Calculated properties

Calculations on a single Pt adatom at an A step (with a square microfacet) of Ir(111) with r²SCAN+rVV10 yield a first-neighbor distance to Ir at the foot of the step of 2.59 Å, an atoms-in-molecules (Bader) charge at the step foot of -0.18 e and a Hirshfeld local magnetic moment magnitude at the bottom of the step of 0.00 Bohr magnetons.
Calculations on a single Co adatom on Ir-substituted Mo(110) (Ir in 1/4 of the top layer) with r²SCAN+rVV10 (remark: the added element's arrangement is assumed) yield a d(ad–Ir), shortest, most stable site of 2.39 Å, a z$_{ad}$ − z$_{top}$(clean) at the lowest-energy site of 1.54 Å, a q$_{Bader}$ at the most stable adsorption site of -0.08 e and an absolute Hirshfeld spin moment of the adatom at its most stable site of 2.00 Bohr magnetons.